Computed values

cubic copper germanide Cu₇Ge [Fm3̄m], Sn substituting for Ge, 1 out of 4 / GGA-PBEsol (remark: doubtful) / density of states within about 0.4 eV of the Fermi level: 0.307 states/eV per atom
Hf5Ti2C7 [P-1], Zr substituting for Hf (site 3 of 3), 1 in 10 / HISS / density of states within about 0.4 eV of the Fermi level: 0.089 states/eV per atom